r2SCAN run on Zn2Se3O (space group Pn-3m, cubic) (remark: doubtful: the cell and its end members may not have kept one structure) finished: energy of mixing from ZnO2 and ZnSe2 in the Fm-3m structure = 114.9 meV/atom